First-principles data

According to PET-OMAD-S (machine-learned potential), rhombohedral Pb3CdS2Se2 in R3m (-4.5% uniaxial strain along [11-20]) has a strain energy Es of 8.016 meV atom⁻¹ and a tension-positive uniaxial stress of -1.718 GPa. At the DFT (PBEsol) level, monoclinic Li2HgSnSeTe3 in Cm (+1.6% uniaxial strain along [010]) shows a strain energy Es of 0.899 meV atom⁻¹ and a tension-positive uniaxial stress of 0.594 GPa. At the PET-MAD-S 1.6 (machine-learned potential) level, rhombohedral Ni3AgAu2In6 in R-3 (+3% biaxial strain in the (0001) plane) shows a strain energy Es of 13.95 meV atom⁻¹ and an average in-plane stress (tensile positive) of 3.599 GPa. At the DFT (PBEsol) level, 3R-silver indium oxide (-3% uniaxial strain along [11-20]) shows a strain energy Es of 5.668 meV atom⁻¹ and a tension-positive uniaxial stress of -4.190 GPa. According to r2SCAN+D3(BJ)-ATM+SOC, trigonal In5AlP4Sb2 in P3m1 (+1.5% uniaxial strain along [1-100], other dimensions held) has a strain energy Es of 1.977 meV atom⁻¹ and a tension-positive uniaxial stress of 1.518 GPa. At the SOGGA level, tetragonal Al3P2Sb in I-4m2 (-2% biaxial strain in the (001) plane) shows a strain energy Es of 6.333 meV atom⁻¹ and an average in-plane stress (tensile positive) of -2.232 GPa. At the SCAN+rVV10 level, cubic lithium thioantimonate (Li3SbS4) in P-43m (-0.5% biaxial strain in the (001) plane) shows a strain energy Es of 0.222 meV atom⁻¹ and an average in-plane stress (tensile positive) of -0.248 GPa. According to AM05, 4H-zinc sulfide in P6_3mc (-1.2% uniaxial strain along [11-20]) has a strain energy Es of 0.878 meV atom⁻¹ and a tension-positive uniaxial stress of -1.160 GPa. At the DFT (PBEsol) level, orthorhombic CsH2I in Pmmn (+1.6% biaxial strain in the (001) plane) shows a strain energy Es of 0.792 meV atom⁻¹ and an average in-plane stress (tensile positive) of 0.256 GPa. At the SevenNet-l3i5 (machine-learned potential) level, orthorhombic ordered Si0.5Sn0.5 in Fmmm (+1.6% biaxial strain in the (010) plane) shows a strain energy Es of 4.826 meV atom⁻¹ and an average in-plane stress (tensile positive) of 1.623 GPa. At the vdW-DF level, CuHg2InTe4 in Cm (+3.6% biaxial strain in the (010) plane) shows a strain energy Es of 15.90 meV atom⁻¹ and an average in-plane stress (tensile positive) of 1.857 GPa. According to hybrid DFT (HSE06), orthorhombic CuSn4 in Ccce (+2% uniaxial strain along [010]) (remark: doubtful) has a strain energy Es of 3.078 meV atom⁻¹. At the DFT (PBEsol) level, orthorhombic K3F2Br in Immm (+4.5% uniaxial strain along [100], other dimensions held) shows a strain energy Es of 4.201 meV atom⁻¹ and a tension-positive uniaxial stress of 1.148 GPa. At the DFT (PBEsol) level, K2LiScI2Br4 in I4/m (+1.5% biaxial strain in the (110) plane, other dimensions held) shows a strain energy Es of 1.875 meV atom⁻¹ and an average in-plane stress (tensile positive) of 0.618 GPa. At the DFT (PBEsol) level, cubic cesium cadmium chloride (+4.5% biaxial strain in the (001) plane) shows a strain energy Es of 20.65 meV atom⁻¹ and an average in-plane stress (tensile positive) of 2.486 GPa. According to DFT (r2SCAN), TaPtGa in F-43m (-1% uniaxial strain along [110]) has a strain energy Es of 1.249 meV atom⁻¹ and a tension-positive uniaxial stress of -2.141 GPa. At the r2SCAN-L level, beta-cristobalite-type germanium dioxide in I-42d (-1.2% uniaxial strain along [001]) shows a strain energy Es of 0.180 meV atom⁻¹ and a tension-positive uniaxial stress of -0.319 GPa. At the vdW-DF2 level, MgZn4Se5 in I-4m2 (-1.5% biaxial strain in the (001) plane) shows a strain energy Es of 2.334 meV atom⁻¹ and an average in-plane stress (tensile positive) of -0.935 GPa. According to DFT (r2SCAN), trigonal InGaAlN3 in P3m1 (-1% uniaxial strain along [0001]) has a strain energy Es of 1.397 meV atom⁻¹ and a tension-positive uniaxial stress of -3.470 GPa. At the AM05 level, tetragonal Al3NAs2 in I-4m2 (+1.5% uniaxial strain along [110], other dimensions held) shows a strain energy Es of 2.024 meV atom⁻¹ and a tension-positive uniaxial stress of 2.471 GPa. According to DFT (PBEsol), monoclinic ordered In0.5Ga0.25Al0.25P in Cm (-3.6% biaxial strain in the (100) plane, other dimensions held) has a strain energy Es of 35.96 meV atom⁻¹ and an average in-plane stress (tensile positive) of -7.577 GPa. According to SevenNet-l3i5 (machine-learned potential), trigonal Sr2CN2F2 in P-3m1 (-0.5% uniaxial strain along [1-100]) has a strain energy Es of 0.089 meV atom⁻¹ and a tension-positive uniaxial stress of -0.323 GPa. At the r2SCAN+D3(BJ)-ATM level, tetragonal Sr2CuInO3S in P4/nmm (+0.8% biaxial strain in the (001) plane) shows a strain energy Es of 1.208 meV atom⁻¹ and an average in-plane stress (tensile positive) of 1.494 GPa. At the SG4 level, tetragonal ordered Sn0.5Ge0.5O2 in I-4m2 (-0.8% biaxial strain in the (001) plane) shows a strain energy Es of 1.318 meV atom⁻¹ and an average in-plane stress (tensile positive) of -1.937 GPa.